Task: estimate the r2SCAN+rVV10 result for an isolated Cu adatom on Ir(111) under 1.5% biaxial compressive strain (remark: this method missed its lab check on metal adatoms).
Answer: adsorption energy from the free atom (negative if bound) -3.632 eV

Q: What does DFT (PBEsol) give for a single Mo adatom on Ru(0001) with Sb in a quarter of its top layer (remark: the same calculation in r2SCAN+rVV10 missed its lab check on metal adatoms; the added element's arrangement is assumed)?
A: The adsorption energy from the free atom (negative if bound) is -5.287 eV.